## cubic diamond (C), W at a substitutional site, defect conc. 1E20/cm³, zero charge, 2 unpaired e⁻
PBEsol (partly with r2SCAN force constants) + T-matrix and Boltzmann transport results
remark: the same calculation in r2SCAN missed its lab check; leaves out scattering by the defect's spin or reorientation; from a small supercell, whose images affect the defect strongly
average mass-only phonon-defect scattering rate at 4 THz: 30 ns⁻¹
average mass-only phonon-defect scattering rate at 6 THz: 1500 ns⁻¹
average mass-only phonon-defect scattering rate at 8 THz: 210 ns⁻¹
average mass-only phonon-defect scattering rate at 12 THz: 71 ns⁻¹
average mass-only phonon-defect scattering rate at 16 THz: 54 ns⁻¹
average mass-only phonon-defect scattering rate at 24 THz: 80 ns⁻¹

## zinc blende GaP, Ga-site Y, neutral, defect concentration 1 × 10²⁰ cm⁻³
r2SCAN + T-matrix and Boltzmann transport results
remark: this method missed its lab check
average mass-only phonon-defect scattering rate at 0.5 THz: 0.00070 ns⁻¹
average mass-only phonon-defect scattering rate at 1 THz: 0.013 ns⁻¹
average mass-only phonon-defect scattering rate at 1.5 THz: 0.091 ns⁻¹
average mass-only phonon-defect scattering rate at 2 THz: 0.50 ns⁻¹
average mass-only phonon-defect scattering rate at 3 THz: 7.7 ns⁻¹

## cubic BAs (F-43m), Zr on B's site, charge +1, Zr relaxed off the site, no free-carrier scattering, 1e20 defects/cm³
r2SCAN + T-matrix and Boltzmann transport results
remark: this method missed its lab check on dopants that give free carriers
average mass-only phonon-defect scattering rate at 1.5 THz: 0.31 ns⁻¹
average mass-only phonon-defect scattering rate at 2 THz: 1.2 ns⁻¹
average mass-only phonon-defect scattering rate at 3 THz: 13 ns⁻¹
average mass-only phonon-defect scattering rate at 4 THz: 84 ns⁻¹
average mass-only phonon-defect scattering rate at 6 THz: 30 ns⁻¹
average mass-only phonon-defect scattering rate at 8 THz: 30 ns⁻¹

## beta-SiC, Si-site B, N_defect = 1e20 cm^-3, charge state -1, free-carrier scattering omitted
HSE06 (partly with r2SCAN force constants) + T-matrix and Boltzmann transport results
remark: the same calculation in r2SCAN missed its lab check on dopants that give free carriers
average mass-only phonon-defect scattering rate at 2 THz: 0.024 ns⁻¹
average mass-only phonon-defect scattering rate at 3 THz: 0.12 ns⁻¹
average mass-only phonon-defect scattering rate at 4 THz: 0.40 ns⁻¹
average mass-only phonon-defect scattering rate at 6 THz: 2.1 ns⁻¹
average mass-only phonon-defect scattering rate at 8 THz: 8.4 ns⁻¹
average mass-only phonon-defect scattering rate at 12 THz: 62 ns⁻¹

## monoclinic Ga2O3, Ga-site Sb, Ga_oct site, charge state +2, n_def = 1 × 10²⁰ cm⁻³, scattering by free carriers not included
r2SCAN + T-matrix and Boltzmann transport results
remark: this method missed its lab check on dopants that give free carriers
average mass-only phonon-defect scattering rate at 1.5 THz: 0.29 ns⁻¹
average mass-only phonon-defect scattering rate at 2 THz: 1.3 ns⁻¹
average mass-only phonon-defect scattering rate at 3 THz: 12 ns⁻¹
average mass-only phonon-defect scattering rate at 4 THz: 28 ns⁻¹
average mass-only phonon-defect scattering rate at 6 THz: 16 ns⁻¹

## diamond cubic Si, Ru at a substitutional site, neutral, defect concentration 1 × 10²⁰ cm⁻³
HSE06 (partly with r2SCAN force constants) + T-matrix and Boltzmann transport results
remark: the same calculation in r2SCAN missed its lab check; from a small supercell, whose images affect the defect strongly
average mass-only phonon-defect scattering rate at 1 THz: 0.20 ns⁻¹
average mass-only phonon-defect scattering rate at 1.5 THz: 1.3 ns⁻¹
average mass-only phonon-defect scattering rate at 2 THz: 6.4 ns⁻¹
average mass-only phonon-defect scattering rate at 3 THz: 190 ns⁻¹
average mass-only phonon-defect scattering rate at 4 THz: 93 ns⁻¹
average mass-only phonon-defect scattering rate at 6 THz: 54 ns⁻¹

## zinc-blende InAs (F-43m), Si on In's site, charge +1, no free-carrier scattering, 1e20 defects/cm³
r2SCAN + T-matrix and Boltzmann transport results
remark: this method missed its lab check on dopants that give free carriers; the host's gap nearly or wholly closes in this functional
average mass-only phonon-defect scattering rate at 0.5 THz: 0.034 ns⁻¹
average mass-only phonon-defect scattering rate at 1 THz: 0.73 ns⁻¹
average mass-only phonon-defect scattering rate at 1.5 THz: 7.5 ns⁻¹
average mass-only phonon-defect scattering rate at 2 THz: 38 ns⁻¹

## wurtzite GaN, Ga-site Rh, N_defect = 1e20 cm^-3, charge state +2, free-carrier scattering omitted
PBEsol (partly with r2SCAN force constants) + T-matrix and Boltzmann transport results
remark: the same calculation in r2SCAN missed its lab check on dopants that give free carriers; from a small supercell, whose images affect the defect strongly
average mass-only phonon-defect scattering rate at 1 THz: 0.012 ns⁻¹
average mass-only phonon-defect scattering rate at 1.5 THz: 0.064 ns⁻¹
average mass-only phonon-defect scattering rate at 2 THz: 0.23 ns⁻¹
average mass-only phonon-defect scattering rate at 3 THz: 2.0 ns⁻¹
average mass-only phonon-defect scattering rate at 4 THz: 17 ns⁻¹
average mass-only phonon-defect scattering rate at 6 THz: 13 ns⁻¹

## ZnInGaO4 (R3m, rhombohedral), O-site N, ordered structure, O site coordinated by 3 Ga and 1 Zn, neutral charge state, 1 unpaired electron, defect concentration 1×10²⁰ cm⁻³
r2SCAN + T-matrix and Boltzmann transport results
remark: this method missed its lab check; leaves out scattering by the defect's spin or reorientation; the real, disordered material conducts heat much less well
average mass-only phonon-defect scattering rate at 0.5 THz: 4.6e-06 ns⁻¹
average mass-only phonon-defect scattering rate at 1 THz: 7e-05 ns⁻¹
average mass-only phonon-defect scattering rate at 1.5 THz: 0.00035 ns⁻¹
average mass-only phonon-defect scattering rate at 2 THz: 0.00095 ns⁻¹
average mass-only phonon-defect scattering rate at 3 THz: 0.0047 ns⁻¹
average mass-only phonon-defect scattering rate at 4 THz: 0.011 ns⁻¹

## c-In2O3, In-site Li, C2 site of the In sublattice, net charge -2, 1x10^20 defects per cm^3, ignoring scattering by free electrons and holes
PBEsol (partly with r2SCAN force constants) + T-matrix and Boltzmann transport results
remark: the same calculation in r2SCAN missed its lab check on dopants that give free carriers; the change in the bonds probably reaches beyond the atoms calculated; rough, as an atom is too loosely held to be harmonic
average mass-only phonon-defect scattering rate at 0.5 THz: 0.015 ns⁻¹
average mass-only phonon-defect scattering rate at 1 THz: 0.21 ns⁻¹
average mass-only phonon-defect scattering rate at 1.5 THz: 0.98 ns⁻¹
average mass-only phonon-defect scattering rate at 2 THz: 2.8 ns⁻¹
average mass-only phonon-defect scattering rate at 3 THz: 11 ns⁻¹
average mass-only phonon-defect scattering rate at 4 THz: 35 ns⁻¹

## bromellite (BeO), Be-site Zn, neutral, defect concentration 1 × 10²⁰ cm⁻³
r2SCAN + T-matrix and Boltzmann transport results
remark: this method missed its lab check
average mass-only phonon-defect scattering rate at 3 THz: 3.2 ns⁻¹
average mass-only phonon-defect scattering rate at 4 THz: 17 ns⁻¹
average mass-only phonon-defect scattering rate at 6 THz: 360 ns⁻¹
average mass-only phonon-defect scattering rate at 8 THz: 110 ns⁻¹
average mass-only phonon-defect scattering rate at 12 THz: 52 ns⁻¹
average mass-only phonon-defect scattering rate at 16 THz: 65 ns⁻¹

## zinc blende AlSb, Al-site C, N_defect = 1e20 cm^-3, charge state +1, free-carrier scattering omitted
PBEsol (partly with r2SCAN force constants) + T-matrix and Boltzmann transport results
remark: the same calculation in r2SCAN missed its lab check on dopants that give free carriers
average mass-only phonon-defect scattering rate at 0.5 THz: 0.0013 ns⁻¹
average mass-only phonon-defect scattering rate at 1 THz: 0.026 ns⁻¹
average mass-only phonon-defect scattering rate at 1.5 THz: 0.35 ns⁻¹
average mass-only phonon-defect scattering rate at 2 THz: 1.5 ns⁻¹
average mass-only phonon-defect scattering rate at 3 THz: 0.80 ns⁻¹

## rutile SnO2 (P42/mnm), Ti on Sn's site, neutral, 1e20 defects/cm³
r2SCAN + T-matrix and Boltzmann transport results
remark: this method missed its lab check
average mass-only phonon-defect scattering rate at 1.5 THz: 0.27 ns⁻¹
average mass-only phonon-defect scattering rate at 2 THz: 0.89 ns⁻¹
average mass-only phonon-defect scattering rate at 3 THz: 5.4 ns⁻¹
average mass-only phonon-defect scattering rate at 4 THz: 24 ns⁻¹
average mass-only phonon-defect scattering rate at 6 THz: 48 ns⁻¹
average mass-only phonon-defect scattering rate at 8 THz: 39 ns⁻¹

## wurtzite ZnO, Zn-site Be, neutral, defect concentration 1 × 10²⁰ cm⁻³
HSE06 (partly with r2SCAN force constants) + T-matrix and Boltzmann transport results
remark: the same calculation in r2SCAN missed its lab check; the longest shear waves are probably too slow
average mass-only phonon-defect scattering rate at 0.5 THz: 0.0078 ns⁻¹
average mass-only phonon-defect scattering rate at 1 THz: 0.11 ns⁻¹

## beta-Si3N4 (P63/m), Mn on Si's site, charge -2, 5 unpaired electrons, no free-carrier scattering, 1e20 defects/cm³
r2SCAN + T-matrix and Boltzmann transport results
remark: this method missed its lab check on dopants that give free carriers; leaves out scattering by the defect's spin or reorientation; this method makes the pure crystal's conductivity far too high
average mass-only phonon-defect scattering rate at 2 THz: 0.13 ns⁻¹
average mass-only phonon-defect scattering rate at 3 THz: 0.96 ns⁻¹
average mass-only phonon-defect scattering rate at 4 THz: 2.7 ns⁻¹
average mass-only phonon-defect scattering rate at 6 THz: 26 ns⁻¹
average mass-only phonon-defect scattering rate at 8 THz: 44 ns⁻¹
average mass-only phonon-defect scattering rate at 12 THz: 33 ns⁻¹

## MgO (Fm-3m), As on O's site, charge -1, no free-carrier scattering, 1e20 defects/cm³
r2SCAN + T-matrix and Boltzmann transport results
remark: this method missed its lab check on dopants that give free carriers
average mass-only phonon-defect scattering rate at 2 THz: 0.62 ns⁻¹
average mass-only phonon-defect scattering rate at 3 THz: 4.3 ns⁻¹
average mass-only phonon-defect scattering rate at 4 THz: 24 ns⁻¹
average mass-only phonon-defect scattering rate at 6 THz: 180 ns⁻¹
average mass-only phonon-defect scattering rate at 8 THz: 33 ns⁻¹
average mass-only phonon-defect scattering rate at 12 THz: 18 ns⁻¹